DFT results

When the O–Al complex (Oᵢ–Al_Si) in diamond cubic Si (charge 0, spin 1/2, about Cs symmetry, nucleus: Si with 4 Si at 2.35 to 2.36 Å, 3.64 Å from the atom with the most spin) is calculated with HSE06 (remark: this charge is never the stable one; probably depends on the cell's size; sensitive to the k-mesh), the ∫(ρ↑ − ρ↓) dV over the atom's Voronoi cell is 0.051 electrons, the atomic s spin population ρs (PAW sphere) is 0.003 electrons, the PAW-sphere p spin population of the atom is 0.021 electrons and the d-orbital spin population in the atom's PAW sphere is 0.002 electrons.